First-principles data

AuCaAs (P-6m2), (11-20) face, 15.2 Å thick layer
functional: r2SCAN meta-GGA
vacuum work function: 3.85 eV

Ti3Te2 (I4/mmm), sheet, 3 layers
functional: HSE06+D3(BJ)
remark: doubtful
vacuum work function: 4.18 eV

AgAu3 (I4/mmm), (100) face, 6.1 Å thick layer
functional: HSE06 hybrid DFT
remark: doubtful
vacuum work function: 4.74 eV

CaMg2Y3 (P4/mmm), (110) surface, 7.9 Å film
functional: r2SCAN meta-GGA
vacuum work function: 3.27 eV

BaNi2Ge (P63/mmc), (10-10) surface, 10.7 Å film
functional: DFT-LDA
vacuum work function: 2.41 eV

Pd2Mg (Pnma), (001) face, 16.2 Å thick layer
functional: r2SCAN meta-GGA
vacuum work function: 4.06 eV

CuMn4S8 (F-43m), (001) face, 13.8 Å thick layer
functional: HSE06 hybrid DFT
remark: not the ground state
vacuum work function: 5.71 eV

BiSnPt2 (P-6m2), (11-20) face, 10.6 Å thick layer
functional: DFT (PBEsol)
vacuum work function: 4.49 eV

Cu2Ni7 (P-31m), (11-20) face, 6.4 Å thick layer
functional: HSE06 hybrid DFT
remark: doubtful: the cells may be in different spin or electronic states, so their differences needn't come from the stated change
vacuum work function: 4.25 eV

AlHf4P (P4/mcc), (101) face, 4.1 Å thick layer
functional: MVS
vacuum work function: 3.78 eV

Zn2CuPd6 (Fmmm), (100) face, 6.0 Å thick layer
functional: DFT (PBEsol)
vacuum work function: 5.09 eV

CoIr2Ru (I4/mmm), (100) face, 7.5 Å thick layer
functional: r2SCAN meta-GGA
remark: doubtful
vacuum work function: 5.07 eV

Pd5In2Ge (Pbam), (100) surface, 8.4 Å film
functional: r2SCAN meta-GGA
vacuum work function: 4.50 eV

CrAl4, (101) film, about 12 Å thick ({215} on the underlying tetragonal axes), with In for the outermost Al
functional: HSE06 hybrid DFT
remark: doubtful
vacuum work function: 4.19 eV

Ga3Co4Ta (I4/mmm), (100) face, 4.1 Å thick layer
functional: r2SCAN meta-GGA
vacuum work function: 4.58 eV

NbW2Mo (Immm), (010) surface, 6.7 Å film
functional: AM05
vacuum work function: 4.40 eV

Sn3AsTe2 (C2/m), (001) surface, 19.7 Å film
functional: HISS+SOC
vacuum work function: 4.84 eV

SrCuZnGe2 (P4/nmm), (100) surface, 8.6 Å film
functional: HSE06 hybrid DFT
vacuum work function: 3.83 eV

cubic Ca2Sn (Fm-3m), (311) surface, 11.3 Å film
functional: r2SCAN meta-GGA
vacuum work function: 3.14 eV

Cu4Au4Ge (I4/mmm), (001) face, 7.5 Å thick layer
functional: DFT (PBEsol)
vacuum work function: 4.93 eV

Fe3Co4, (001) film, about 10 Å thick ({100} on the underlying cubic axes)
functional: HISS
vacuum work function: 4.09 eV

CoNi2Sn4 (C2/m), (001) surface, 5.0 Å film
functional: HSE06 hybrid DFT
remark: doubtful
vacuum work function: 4.16 eV

SnGaAu4Sb2 (I4/mmm), (100) face, 14.0 Å thick layer
functional: DFT (PBEsol)
vacuum work function: 4.57 eV

Cu2Hf (P6/mmm), (10-11) face, 20.1 Å thick layer
functional: r2SCAN+SOC
vacuum work function: 4.23 eV

AlOs, thin film exposing the (110) face, around 11 angstroms thick, outermost osmium swapped out for iron
functional: DFT (PBEsol)
vacuum work function: 4.74 eV

CuAu2Ta (P4mm), (110) face, 10.1 Å thick layer
functional: MS-PBEl
vacuum work function: 4.56 eV

Cu3Pt4W (I4/mmm), (100) face, 9.7 Å thick layer
functional: DFT (PBEsol)
vacuum work function: 5.20 eV

Hf5C4N (Immm), (010) face, 4.6 Å thick layer
functional: DFT (PBEsol)
vacuum work function: 2.97 eV

Zn5Pd6Hf (Cmmm), (010) face, 12.0 Å thick layer
functional: DFT (PBEsol)
vacuum work function: 4.55 eV

Pd2LuSi (Pnma), (100) face, 7.1 Å thick layer
functional: DFT (PBEsol)
vacuum work function: 4.68 eV

CuAg2Co2 (R3m), (11-20) face, 5.3 Å thick layer
functional: DFT (PBEsol)
vacuum work function: 4.40 eV

VCo (Pm-3m), (110) face, 8.1 Å thick layer
functional: optB88-vdW
vacuum work function: 4.37 eV